Crystal  Symmetry  Case  Functional  Remark  Result
amorphous In-Ga-Zn oxide (In:Ga:Zn = 3:2:1)  -  O atom (bonded to 2 In and 2 Ga; 3.25 Å from the defect) at an O vacancy holding one H (charge -1; as H on metal; the missing O was bonded to 1 In, 1 Ga and 1 Zn; nearest metals In at 1.9 Å, Ga at 2.0 Å, Zn at 2.4 Å, In at 2.5 Å and Ga at 3.0 Å)  HSE06 on r2SCAN geometries  such values missed their lab check; a learned potential made the glass; it may ionize in a larger cell; metals trap two of the electrons, and in HSE06 such forms are almost never as stable as charge +1; includes a lasting rearrangement of the glass; the sign means little, as η is near 1  ¹⁷O quadrupolar coupling constant C_Q -2.44 MHz
amorphous Ga-Zn-O with Ga:Zn = 1:2  -  O atom (bonded to 4 Zn; 3.41 Å from the defect) at an O vacancy (charge 0; the missing O was bonded to 1 Ga and 3 Zn; nearest metals Zn at 1.4 Å, Ga at 1.7 Å, Zn at 1.9 Å, Zn at 2.4 Å and Zn at 3.4 Å)  LAK on r2SCAN geometries  such values missed their lab check; a learned potential made the glass  ¹⁷O quadrupolar coupling constant C_Q 3.65 MHz
Ti–N bond cleavage in TiF3-NH2 (a cluster model of an oxidized titanium nitride surface) by HF2⁻ in aqueous solution  -  +3 explicit H₂O, c(etchant) = 1 mol/L, metal first coordinates the entering group, alternative to the most favorable path found  ωB97M-V/C-PCM//B3LYP-D4  this method missed its lab check; the metal has fewer neighbors than in many solids, so may react far more easily than its film; the metal may hold too few waters; ωB97M-V's barriers on metals are below measured ones  largest free energy barrier at 25 °C measured from the reactants or any preceding minimum 57.1 kJ/mol
HfZrO4  Pc  Mg on Hf's site next to Ta on Hf's site, polar orthorhombic phase, Hf and Zr in alternate (001) planes, charge 0, spin 1/2, about C1 symmetry, nucleus: O with 1 Hf at 2.06 Å and 2 Zr at 2.06 to 2.17 Å, 2.82 Å from the atom with the most spin  HSE06  -  Np↑ − Np↓ in the atom's PAW sphere 0.018 electrons
the gas-phase protolysis MoOF4 + (CH3)3CNH2 → MoO((CH3)3CNH)F3 + HF  -  -  transition-state theory with Eckart tunneling on PW6B95-D3(BJ)//ωB97X-D3(BJ)  the same calculation in ωB97M-V missed its lab check on rates  log10 rate constant (cm3 molecule-1 s-1, 100 °C, high-P limit) -18.7; log10 rate constant (cm3 molecule-1 s-1, 200 °C, high-P limit) -18.0; log10 rate constant (cm3 molecule-1 s-1, 300 °C, high-P limit) -17.4; log10 rate constant (cm3 molecule-1 s-1, 400 °C, high-P limit) -17.0
clean (100) facet of MgO  -  ordered monolayer of the sulfonic acid C6H6O3S (R-SO3H → RSO3* + H*, R = phenyl, H* on a surface anion), Γ = 3.25 molecules nm⁻², 2/cell  rev-vdW-DF2  this kind of calculation missed its lab check; such tilts were far too large  avg. tail tilt vs. surface normal 5.5 deg
HfO2(-111) (monoclinic, clean surface)  -  ordered monolayer of the carboxylic acid C12H25NO2 (R-COOH → RCOO* + H*, R = 11-aminoundecyl, H* on a surface anion), Γ = 2.29 molecules nm⁻², 1/cell  r2SCAN+rVV10 on rev-vdW-DF2 geometries  this kind of calculation missed its lab check; such changes were mostly too negative  Φ_coated − Φ_uncoated (step in E_vac at zero band bending) -2.03 eV
cubic gallium arsenide  -  vacancy–zinc defect pair (Va_As–Zn_Ga), charge +1, spin 1/2, about Cs symmetry, nucleus: Ga with 3 As at 2.45 to 2.46 Å, with the most spin  HSE06  this charge is never the stable one; the isotropic part lacks core polarization  ⁶⁹Ga principal hyperfine coupling constant (smallest in magnitude) 760 MHz; middle principal value of A(⁶⁹Ga) by magnitude 761 MHz; ⁶⁹Ga principal hyperfine coupling constant (largest in magnitude) 972 MHz
unsupported ML h-BN  -  one impact of a neutral 25 eV H atom, normal incidence, aimed 0.1 Å from the highest B atom, on a line passing 0.10 Å from an B at the top and 1.38 Å from an N at the top, slab at 0 K, depths below the host's highest atom, negative above it  r2SCAN molecular dynamics  one trajectory, not a mean  depth of the incident particle at 0.1 fs -2.81 Å; depth of the incident particle at 1 fs -2.18 Å; depth of the incident particle at 2 fs -1.55 Å; depth of the incident particle at 2.9 fs -0.92 Å; depth of the incident particle at 3.8 fs -0.51 Å; depth of the incident particle at 4.6 fs -0.72 Å
bare RuAl(110)  -  ordered monolayer of the phosphonic acid C10H6F17O3P (R-PO(OH)2 → RPO3H* + ½ H2, R = 1H,1H,2H,2H-perfluorodecyl), 3.19 molecules per nm², 2 per cell  r2SCAN+rVV10 on rev-vdW-DF2 geometries  not checked against measurements; r2SCAN+rVV10's magnetism here may be an artefact  reaction energy per molecule relative to the uncoated surface and gas-phase molecules (negative = favorable) -2.76 eV; surface work function prior to functionalisation 4.82 eV
gas-phase oxidative addition Ru(cymene) + H2S → RuH(cymene)(SH)  -  cymene: p-cymene  ωB97M-V//ωB97X-D3(BJ) (ωB97X-V for some structures)  this method missed its lab check on activation energies; spin-contaminated  activation enthalpy at 298 K relative to the separated reactants on the singlet surface -52.1 kJ/mol
rock-salt PbSe  Fm-3m  interstitial H  DD-RSH-CAM  -  shortest H–Se separation, defect charge +1 1.50 Å; shortest H–Pb separation, defect charge -1 2.22 Å